HSE06-D3(BJ)//r²SCAN+rVV10 run on diamond(111) with a full monolayer of H on the top C atoms, one each, etch step (*C)2CH2 + H(g) → (*C)CH3 + *C• (H• breaking the C-C back bond; once the site has reacted with 1 H2), simulation cell with a 0.88 nm² cross-section parallel to the surface (remark: not checked against measurements; its electronic state is in doubt) finished: reaction energy referenced to the separated reactants = -1.20 eV
TASK run on O vacancy with Mg in place of Hf beside it near the interface of amorphous HfO2 on amorphous SiO2, at a depth of 1.2 Å in amorphous HfO2 from interface 1 (remark: one site in one model; one charge is only metastable; the glass itself may hold the carrier; a nearby site is lower; a lower state of another sort isn't counted; the same calculation in HSE06 missed its lab check) finished: thermodynamic transition level ε(+1/0) relative to the valence band maximum of amorphous HfO2 = -0.84 eV
harmonic transition-state theory on optB88-vdW//rev-vdW-DF2 run on surface step AlH2(dmap)* → AlH2* + dmap* on the Ni(111) surface, dmap: 1-dimethylamino-2-propoxide (remark: the same calculation in rev-vdW-DF2 missed its lab check on barriers; only an estimate, as no saddle converged; a reactant or product has no intact minimum; further bonds break past the saddle) finished: log10 of the rate constant of the forward reaction in s⁻¹ at 200 °C = -4.5, log10 of the rate constant of the forward reaction in s⁻¹ at 300 °C = -1.5, log10 of the rate constant of the forward reaction in s⁻¹ at 400 °C = 0.6, log10 γ at 300 °C, γ = reaction probability per gas-surface collision = 0.0
DD-PBE0 on HSE06 geometries run on monoclinic HfO2 in P21/c, Mg on Hf's site next to Ti on Hf's site, charge -1, spin 1/2, about C1 symmetry, nucleus: O with 3 Hf at 2.03 to 2.16 Å, 2.9 Å from the atom with the most spin (remark: this charge is never the stable one) finished: a_iso(¹⁷O) = -3.97 MHz, uniaxial hyperfine constant b of the oxygen-17 nucleus (A∥ = a + 2b) = -4.82 MHz, e²qQ/h for ¹⁷O = -0.96 MHz, site spin magnetisation (Voronoi-cell integration) = 0.026 electrons
PBEsol ΔSCF on r²SCAN+rVV10 geometries run on clean α-Al2O3(0001), Ti atom (bonded to 4 I, and to 3 O of the surface) of intact adsorbed TiI4, adsorbate coverage of 0.73 per nm² (remark: its lab check passed, but had no case like this; partly dissociated, with a bond stretched by over 18%; its calibration, in a metal, may not carry over; at best metastable, as a reacted form is lower; less sure, as electrons probably drifted into a level that the hole pulls down; less sure for a transition metal in a compound) finished: Ti 2p3/2 core-level binding energy (CLBE, from the surface's pre-adsorption vacuum level, aligned to one measured peak) = 462.09 eV
DD-PBE0 + transition-state theory with r²SCAN prefactors run on O-site vacancy in 1:3 In:Zn amorphous oxide (cation atomic ratio), 153-atom supercell, sample 2 (remark: a learned potential made the glass; not checked against measurements) finished: base-10 logarithm of the diffusivity prefactor D0 in cm²/s in the +2 charge state, 100–400 °C = -0.6
ωB97X-D3(BJ) run on gas-phase protolysis MoHCp(CO)3 + HCl → MoCpCl(CO)3 + H2 finished: entropy of activation at 298 K and 1 bar (singlet pathway, from separated reactants) = -130.8 J/(mol K), zero-point energy of the singlet transition state relative to the separated reactants = 2.1 kJ/mol
PBEsol on HSE06 geometries run on GeO2/Ge(001), model's 81 Ge atoms bonded to four Ge in the Ge in a stack (remark: atoms' shifts narrowly missed their lab check; one small model of the interface) finished: mean Ge 2p chemical shift (initial state) from the average binding energy in the bulk-like Ge region = -0.02 eV, lowest initial-state Ge 2p BE shift with respect to the average line position in the Ge interior = -0.24 eV, upper end of the range of initial-state Ge 2p BE shifts from the mean line inside the Ge = 0.15 eV
optB88-vdW//rev-vdW-DF2 run on reaction AlH(CH3)2* → AlH(CH3)* + CH3* on Al/Ni-terminated NiAl(110) precovered with 3.0 (EtCp) per nm², 1.64 nm² of surface per periodic cell (remark: the same calculation in rev-vdW-DF2 missed its lab check on clean surfaces' barriers; an adsorbed state may be short-lived; the saddle has no imaginary mode on a rigid slab) finished: ETS − E(separately adsorbed products) = 0.02 eV
DFT (r2SCAN) run on AlOs in Pm-3m, La replacing Al (remark: not checked against measurements) finished: dissolution energy of La with elemental bulk La and Al as reference states = 4.10 eV
PBEsol on rescaled r²SCAN geometries run on ruthenium monosilicide in Pm-3m, bromine trapped by the ruthenium vacancy, Br coordination: 8 Si + 4 Ru, vacancy E_f included, Br ref.: HBr with H2 evolved, Ru ref.: pure element (remark: not checked against measurements) finished: energy of solution ΔE_sol (ZPE not included) = 7.45 eV, E_sol incl. r2SCAN ZPE = 7.45 eV
PBEsol on HSE06 geometries run on 4H-silicon carbide, Au replacing Si, 4H polytype, charge 0, spin 3/2, on the hexagonal site of Si, about C3v symmetry, nucleus: C with 3 Si at 1.85 to 1.86 Å and 1 Au at 2.12 Å, 2.12 Å from the atom with the most spin, mean of 3 alike finished: A_iso(¹³C) = 7.93 MHz, b(¹³C) (where A∥ = a + 2b) = 8.83 MHz, site spin magnetisation (Voronoi-cell integration) = 0.352 electrons